DFT results

Compound; Symmetry; Method; Formation energy [eV/atom]
NaCu3S2; Cmme; HSE06; -0.50